Simulation summary

(Al_Ga + F) near the a-SiO2/a-InGaZnO4 interface (model 2), 2.3 Å from interface 1 on the amorphous InGaZnO4 side; DFT-HSE06 (remark: one site in one model; a metastable level; the glass itself may hold the carrier; the passivant doesn't stay bonded at the defect; this method missed its lab check); 0/-1 CTL referenced to the VBM of amorphous InGaZnO4 0.28 eV
N_O-F complex near the a-Al2O3/a-InGaZnO4 interface, 2.5 Å from interface 1 on the amorphous InGaZnO4 side; DFT-r2SCAN (remark: one site in one model; the glass itself may hold the carrier; includes a wider rearrangement of the stack; an unsure charge correction; the same calculation in HSE06 missed its lab check); +1/-2 CTL referenced to the VBM of amorphous InGaZnO4 0.99 eV
an O vacancy near the interface of amorphous HfO2 on amorphous InGaZnO4, 0.0 Å into the amorphous HfO2 from interface 1, at a site bonded to 2 Hf + 1 In + 1 Zn; HISS (remark: one site in one model; a metastable level in HSE06; includes a wider rearrangement of the stack; not converged with the cell's size; the same calculation in HSE06 missed its lab check); +1/0 CTL referenced to the VBM of amorphous InGaZnO4 3.29 eV